Simulation summary

compound & space group & method & result \\
\hline
C$_8$H$_{11}$BF$_4$N$_6$O$_2$ & P$\bar{1}$, #2 & r2SCAN+rVV10 & electrons per atom (filled shells, C 2p) 2.3; band centre from the valence band top (filled shells, C 2p) -5.66 eV; electrons per atom (filled shells, H 1s) 0.5; band centre from the valence band top (filled shells, H 1s) -7.02 eV; electrons per atom (filled shells, B 2p) 0.8; band centre from the valence band top (filled shells, B 2p) -6.54 eV \\
La$_2$AgZn$_{16}$ & R3m, #160 & DFT-r2SCAN & electrons per atom (filled shells, Zn 3d) 10; band centre from the Fermi level (filled shells, Zn 3d) -7.59 eV \\
La$_3$PTe$_2$ & P$\bar{3}$m1, #164 & r2SCAN+rVV10 & electrons per atom (filled shells, La 5d) 2.1; electrons per atom (filled shells, La 4f) 0.2; band centre from the Fermi level (filled shells, La 4f) -2.21 eV; electrons per atom (filled shells, P 3p) 3.8; band centre from the Fermi level (filled shells, P 3p) -2.65 eV; electrons per atom (filled shells, Te 5s) 1.6 \\
CaAl$_2$Si$_2$O$_7$(OH)$_2$·H$_2$O & Cmcm, #63 & DFT-r2SCAN & electrons per atom (filled shells, O 2p) 5.2; band centre from the valence band top (filled shells, O 2p) -2.73 eV \\
Tl$_2$ScInI$_6$ & R3, #146 & r2SCAN+rVV10 & electrons per atom (filled shells, In 5p) 1.0; electrons per atom (filled shells, I 5p) 5.3; band centre from the valence band top (filled shells, I 5p) -2.11 eV \\
K2SrThTe4 & P2/m & r2SCAN+rVV10 & electrons per atom (filled shells, K 3p) 6.0; band centre from the valence band top (filled shells, K 3p) -13.47 eV; electrons per atom (filled shells, Th 6d) 2.3; electrons per atom (filled shells, Th 5f) 0.6; band centre from the valence band top (filled shells, Th 5f) -0.85 eV; electrons per atom (filled shells, Te 5s) 1.8 \\
C$_{15}$H$_{10}$BrHgI$_2$N$_3$O & P2$_1$/m, #11 & r2SCAN+rVV10 & electrons per atom (filled shells, Br 4p) 5.0; band centre from the valence band top (filled shells, Br 4p) -2.77 eV \\
LaCeAg2O2Se2 & P4mm & DFT-r2SCAN & electrons per atom (filled shells, Ag 4d) 9.8; band centre from the valence band top (filled shells, Ag 4d) -5.25 eV; electrons per atom (filled shells, La 5d) 1.3; band centre from the valence band top (filled shells, La 5d) -4.85 eV; electrons per atom (filled shells, La 4f) 0.2; band centre from the valence band top (filled shells, La 4f) -3.97 eV \\
V$_3$Ni$_4$P$_4$ & Pm, #6 & DFT-r2SCAN & electrons per atom (filled shells, V 3d) 4.0; band centre from the Fermi level (filled shells, V 3d) -2.28 eV; electrons per atom (filled shells, Ni 3d) 8.8; band centre from the Fermi level (filled shells, Ni 3d) -2.87 eV; electrons per atom (filled shells, P 3p) 3.8; band centre from the Fermi level (filled shells, P 3p) -5.12 eV \\
Zn$_2$Ga$_5$Al$_4$ & P$\bar{1}$, #2 & DFT-r2SCAN & electrons per atom (filled shells, Al 3p) 2.1; band centre from the Fermi level (filled shells, Al 3p) -4.75 eV \\
La$_2$ScInO$_6$ & P2$_1$/c, #14 & DFT-r2SCAN & electrons per atom (filled shells, In 5s) 0.5; band centre from the valence band top (filled shells, In 5s) -4.77 eV; electrons per atom (filled shells, In 5p) 0.7; band centre from the valence band top (filled shells, In 5p) -2.85 eV; electrons per atom (filled shells, O 2p) 4.9; band centre from the valence band top (filled shells, O 2p) -1.58 eV \\
C$_{24}$H$_{12}$I$_4$N$_2$ & P$\bar{1}$, #2 & r2SCAN+rVV10 & electrons per atom (filled shells, I 5p) 4.8; band centre from the valence band top (filled shells, I 5p) -1.84 eV \\
CuAu3In & Pmmn & DFT-r2SCAN & electrons per atom (filled shells, Cu 3d) 9.8; band centre from the Fermi level (filled shells, Cu 3d) -2.27 eV; electrons per atom (filled shells, Au 5d) 9.7; band centre from the Fermi level (filled shells, Au 5d) -4.79 eV; electrons per atom (filled shells, In 5s) 1.3; band centre from the Fermi level (filled shells, In 5s) -5.70 eV \\
Sm3InS6 & Pnnm & DFT-r2SCAN & electrons per atom (filled shells, Sm 5d) 1.8; electrons per atom (filled shells, In 5s) 0.9; band centre from the valence band top (filled shells, In 5s) -6.10 eV; electrons per atom (filled shells, In 5p) 1.5; electrons per atom (filled shells, S 3p) 4.7; band centre from the valence band top (filled shells, S 3p) -2.12 eV \\
Zr$_8$FeRh$_3$ & C222, #21 & DFT-r2SCAN & electrons per atom (filled shells, Zr 4d) 3.0; band centre from the Fermi level (filled shells, Zr 4d) -1.65 eV; electrons per atom (filled shells, Fe 3d) 6.7; band centre from the Fermi level (filled shells, Fe 3d) -2.52 eV; electrons per atom (filled shells, Rh 4d) 8.3; band centre from the Fermi level (filled shells, Rh 4d) -3.12 eV \\
Ba2Pt3CuSi4 & P-4m2 & DFT-r2SCAN & electrons per atom (filled shells, Ba 5p) 6.0; band centre from the Fermi level (filled shells, Ba 5p) -12.86 eV; electrons per atom (filled shells, Pt 5d) 9.0; band centre from the Fermi level (filled shells, Pt 5d) -3.84 eV; electrons per atom (filled shells, Cu 3d) 9.7; band centre from the Fermi level (filled shells, Cu 3d) -3.26 eV \\
C$_{13}$H$_{14}$Cl$_2$N$_2$Pb & P2$_1$/m, #11 & r2SCAN+rVV10 & electrons per atom (filled shells, Pb 6p) 1.0; band centre from the valence band top (filled shells, Pb 6p) -2.34 eV; electrons per atom (filled shells, C 2p) 2.8; band centre from the valence band top (filled shells, C 2p) -4.86 eV; electrons per atom (filled shells, Cl 3p) 5.6; band centre from the valence band top (filled shells, Cl 3p) -1.59 eV \\
PdCuAuZn & F$\bar{4}$3m, #216 & DFT-r2SCAN & electrons per atom (filled shells, Zn 3d) 10; band centre from the Fermi level (filled shells, Zn 3d) -7.61 eV \\
YMg$_{30}$CoO$_{32}$ & P4/mmm, #123 & r2SCAN+U & electrons per atom (filled shells, Y 4d) 1.4; band centre from the valence band top (filled shells, Y 4d) -6.52 eV; electrons per atom (filled shells, Co 3d) 7.9; band centre from the valence band top (filled shells, Co 3d) -0.74 eV; electrons per atom (filled shells, O 2p) 5.5; band centre from the valence band top (filled shells, O 2p) -5.28 eV \\
NaLiNpSe$_3$ & P2$_1$/m, #11 & r2SCAN+rVV10 & electrons per atom (filled shells, Np 6d) 2.3; electrons per atom (filled shells, Np 5f) 3.9; band centre from the valence band top (filled shells, Np 5f) -0.81 eV; electrons per atom (filled shells, Se 4p) 4.7; band centre from the valence band top (filled shells, Se 4p) -1.70 eV \\
Ba$_2$PaScAs$_4$ & P2/m, #10 & r2SCAN+rVV10 & electrons per atom (filled shells, As 4s) 1.6; band centre from the valence band top (filled shells, As 4s) -9.67 eV; electrons per atom (filled shells, As 4p) 4.2; band centre from the valence band top (filled shells, As 4p) -1.73 eV \\
Tl$_2$Mn$_3$Br$_8$ & C2/m, #12 & r2SCAN+U+rVV10 & electrons per atom (filled shells, Tl 6s) 2.0; band centre from the valence band top (filled shells, Tl 6s) -3.63 eV; electrons per atom (filled shells, Tl 6p) 0.8; electrons per atom (filled shells, Mn 3d) 5.2; band centre from the valence band top (filled shells, Mn 3d) -3.36 eV; electrons per atom (filled shells, Br 4p) 5.5 \\
LaZn$_2$P$_2$ & P$\bar{3}$m1, #164 & DFT-r2SCAN & electrons per atom (filled shells, La 5d) 2.3; band centre from the Fermi level (filled shells, La 5d) -3.48 eV; electrons per atom (filled shells, La 4f) 0.2; band centre from the Fermi level (filled shells, La 4f) -2.58 eV; electrons per atom (filled shells, Zn 3d) 10; band centre from the Fermi level (filled shells, Zn 3d) -8.29 eV \\
Zn$_4$Te$_3$Se & P$\bar{4}$3m, #215 & r2SCAN+rVV10 & electrons per atom (filled shells, Se 4p) 5.1; band centre from the valence band top (filled shells, Se 4p) -2.96 eV \\